DFT results

Within DFT-r2SCAN, tetragonal Ca₂MgAgN (space group P4/mmm, no. 123) is found to have a volume-normalized absorption cross section of a small nanosphere in water (400–700 nm) of 21 μm²/μm³ and a volume-normalized absorption cross section of a small nanosphere in water (700–1350 nm) of 23 μm²/μm³.
Within DFT-r2SCAN, tetragonal Ti₅NbCo₄ (space group P4/mmm, no. 123) is found to have a volume-normalized absorption cross section of a small nanosphere in water (400–700 nm) of 9.4 μm²/μm³ and a volume-normalized absorption cross section of a small nanosphere in water (700–1350 nm) of 5.4 μm²/μm³.
Within DFT-r2SCAN, tetragonal ordered ScIn₀.₇₅Al₀.₂₅ (space group P4/mmm, no. 123) is found to have a volume-normalized absorption cross section of a small nanosphere in water (400–700 nm) of 15 μm²/μm³ and a volume-normalized absorption cross section of a small nanosphere in water (700–1350 nm) of 7.2 μm²/μm³.
Within DFT-r2SCAN, monoclinic La₂MgCo (space group C2/m, no. 12) is found to have a volume-normalized absorption cross section of a small nanosphere in water (400–700 nm) of 19 μm²/μm³ and a volume-normalized absorption cross section of a small nanosphere in water (700–1350 nm) of 5.7 μm²/μm³.
orthorhombic Sr₂NiAs₃ (space group Fmmm, no. 69) was studied in DFT-r2SCAN, where its volume-normalized absorption cross section of a small nanosphere in water (400–700 nm) equals 17 μm²/μm³ and its volume-normalized absorption cross section of a small nanosphere in water (700–1350 nm) equals 5.9 μm²/μm³.
orthorhombic Y₃MgC₃ (space group Pmma, no. 51) was studied in r2SCAN+rVV10, where its volume-normalized absorption cross section of a small nanosphere in water (400–700 nm) equals 21 μm²/μm³ and its volume-normalized absorption cross section of a small nanosphere in water (700–1350 nm) equals 11 μm²/μm³.
SrPtSb2 (space group P21/m) was studied in r2SCAN+rVV10, where its volume-normalized absorption cross section of a small nanosphere in water (400–700 nm) equals 19 μm²/μm³ and its volume-normalized absorption cross section of a small nanosphere in water (700–1350 nm) equals 7.6 μm²/μm³.
DyCd3 (space group Cmcm) was studied in DFT-r2SCAN, where its volume-normalized absorption cross section of a small nanosphere in water (400–700 nm) equals 20 μm²/μm³ and its volume-normalized absorption cross section of a small nanosphere in water (700–1350 nm) equals 5.1 μm²/μm³.
DyTl (space group Pm-3m) was studied in DFT-r2SCAN, where its volume-normalized absorption cross section of a small nanosphere in water (400–700 nm) equals 15 μm²/μm³ and its volume-normalized absorption cross section of a small nanosphere in water (700–1350 nm) equals 4.0 μm²/μm³.
Within DFT-r2SCAN, Pd3Sn2As (space group Cmc21) is found to have a volume-normalized absorption cross section of a small nanosphere in water (400–700 nm) of 15 μm²/μm³ and a volume-normalized absorption cross section of a small nanosphere in water (700–1350 nm) of 4.5 μm²/μm³.
Within DFT-r2SCAN, tetragonal Co₄Al₃Si (space group P4/mmm, no. 123) is found to have a volume-normalized absorption cross section of a small nanosphere in water (400–700 nm) of 17 μm²/μm³ and a volume-normalized absorption cross section of a small nanosphere in water (700–1350 nm) of 9.1 μm²/μm³.
Within DFT-r2SCAN, tetragonal Pt₅InTe (space group P4/mmm, no. 123) is found to have a volume-normalized absorption cross section of a small nanosphere in water (400–700 nm) of 14 μm²/μm³ and a volume-normalized absorption cross section of a small nanosphere in water (700–1350 nm) of 3.6 μm²/μm³.
IrBi2 (space group Pnnm) was studied in r2SCAN+rVV10, where its volume-normalized absorption cross section of a small nanosphere in water (400–700 nm) equals 8.6 μm²/μm³ and its volume-normalized absorption cross section of a small nanosphere in water (700–1350 nm) equals 5.1 μm²/μm³.
Within DFT-r2SCAN, NiIr3 (space group P-6m2) is found to have a volume-normalized absorption cross section of a small nanosphere in water (400–700 nm) of 8.6 μm²/μm³ and a volume-normalized absorption cross section of a small nanosphere in water (700–1350 nm) of 2.5 μm²/μm³.
tetragonal Sc₃P₂Se (space group I4/mmm, no. 139) was studied in DFT-r2SCAN, where its volume-normalized absorption cross section of a small nanosphere in water (400–700 nm) equals 12 μm²/μm³ and its volume-normalized absorption cross section of a small nanosphere in water (700–1350 nm) equals 13 μm²/μm³.
Within DFT-r2SCAN, tetragonal Sr₂Ag₃Zn₄Al (space group P4̄m2, no. 115) is found to have a volume-normalized absorption cross section of a small nanosphere in water (400–700 nm) of 25 μm²/μm³ and a volume-normalized absorption cross section of a small nanosphere in water (700–1350 nm) of 3.6 μm²/μm³.
orthorhombic Ti₃Ir₄Zn (space group Pmma, no. 51) was studied in DFT-r2SCAN, where its volume-normalized absorption cross section of a small nanosphere in water (400–700 nm) equals 8.5 μm²/μm³ and its volume-normalized absorption cross section of a small nanosphere in water (700–1350 nm) equals 4.4 μm²/μm³.
tetragonal FeCo₃Ga₂ (space group P4/mmm, no. 123) was studied in DFT-r2SCAN, where its volume-normalized absorption cross section of a small nanosphere in water (400–700 nm) equals 13 μm²/μm³ and its volume-normalized absorption cross section of a small nanosphere in water (700–1350 nm) equals 5.5 μm²/μm³.
HoRh3B2 (space group P6/mmm) was studied in DFT-r2SCAN, where its volume-normalized absorption cross section of a small nanosphere in water (400–700 nm) equals 18 μm²/μm³ and its volume-normalized absorption cross section of a small nanosphere in water (700–1350 nm) equals 3.8 μm²/μm³.
Within DFT-r2SCAN, tetragonal EuPt₂Si₂ (space group I4/mmm, no. 139) is found to have a volume-normalized absorption cross section of a small nanosphere in water (400–700 nm) of 28 μm²/μm³ and a volume-normalized absorption cross section of a small nanosphere in water (700–1350 nm) of 5.4 μm²/μm³.
cubic La₄GaSe₃ (space group Pm3̄m, no. 221) was studied in r2SCAN+rVV10, where its volume-normalized absorption cross section of a small nanosphere in water (400–700 nm) equals 26 μm²/μm³ and its volume-normalized absorption cross section of a small nanosphere in water (700–1350 nm) equals 11 μm²/μm³.
orthorhombic Y₆Rh₅Ga (space group Immm, no. 71) was studied in DFT-r2SCAN, where its volume-normalized absorption cross section of a small nanosphere in water (400–700 nm) equals 23 μm²/μm³ and its volume-normalized absorption cross section of a small nanosphere in water (700–1350 nm) equals 6.3 μm²/μm³.
Within DFT-r2SCAN, tetragonal Ca₂Ir₄Ge₃Sb (space group P4̄m2, no. 115) is found to have a volume-normalized absorption cross section of a small nanosphere in water (400–700 nm) of 21 μm²/μm³ and a volume-normalized absorption cross section of a small nanosphere in water (700–1350 nm) of 5.5 μm²/μm³.
Within DFT-r2SCAN, hexagonal ScAgIn (space group P6₃/mmc, no. 194) is found to have a volume-normalized absorption cross section of a small nanosphere in water (400–700 nm) of 21 μm²/μm³ and a volume-normalized absorption cross section of a small nanosphere in water (700–1350 nm) of 4.8 μm²/μm³.
tetragonal La₂MgSnN (space group P4/mmm, no. 123) was studied in DFT-r2SCAN, where its volume-normalized absorption cross section of a small nanosphere in water (400–700 nm) equals 15 μm²/μm³ and its volume-normalized absorption cross section of a small nanosphere in water (700–1350 nm) equals 6.5 μm²/μm³.
Within DFT-r2SCAN, cubic ScMg₂Pt (space group F4̄3m, no. 216) is found to have a volume-normalized absorption cross section of a small nanosphere in water (400–700 nm) of 17 μm²/μm³ and a volume-normalized absorption cross section of a small nanosphere in water (700–1350 nm) of 7.0 μm²/μm³.
tetragonal Ag₄AuZn₅ (space group P4/mmm, no. 123) was studied in DFT-r2SCAN, where its volume-normalized absorption cross section of a small nanosphere in water (400–700 nm) equals 22 μm²/μm³ and its volume-normalized absorption cross section of a small nanosphere in water (700–1350 nm) equals 0.63 μm²/μm³.
Within DFT-r2SCAN, orthorhombic MnFe₃Al₂ (space group Cmmm, no. 65) is found to have a volume-normalized absorption cross section of a small nanosphere in water (400–700 nm) of 18 μm²/μm³ and a volume-normalized absorption cross section of a small nanosphere in water (700–1350 nm) of 4.6 μm²/μm³.
monoclinic CaMg₉Ga₃ (space group C2/m, no. 12) was studied in DFT-r2SCAN, where its volume-normalized absorption cross section of a small nanosphere in water (400–700 nm) equals 9.5 μm²/μm³ and its volume-normalized absorption cross section of a small nanosphere in water (700–1350 nm) equals 2.2 μm²/μm³.
Within DFT-r2SCAN, rhombohedral NiRh₂Sn₄ (space group R3̄m, no. 166) is found to have a volume-normalized absorption cross section of a small nanosphere in water (400–700 nm) of 14 μm²/μm³ and a volume-normalized absorption cross section of a small nanosphere in water (700–1350 nm) of 6.5 μm²/μm³.
Within DFT-r2SCAN, TbPd2Ge (space group Pnma) is found to have a volume-normalized absorption cross section of a small nanosphere in water (400–700 nm) of 16 μm²/μm³ and a volume-normalized absorption cross section of a small nanosphere in water (700–1350 nm) of 4.7 μm²/μm³.
orthorhombic Ti₄CuGa (space group Cmmm, no. 65) was studied in DFT-r2SCAN, where its volume-normalized absorption cross section of a small nanosphere in water (400–700 nm) equals 14 μm²/μm³ and its volume-normalized absorption cross section of a small nanosphere in water (700–1350 nm) equals 3.9 μm²/μm³.